Computed values

Q: What does r2SCAN give for Cu$_6$Ga$_6$Sn [Immm]?
A: The shortest Cu–Cu distance is 2.53 Å, the distance between the nearest copper and gallium atoms is 2.55 Å, the shortest Ga–Ga distance is 2.58 Å and the distance between the nearest gallium and tin atoms is 2.99 Å.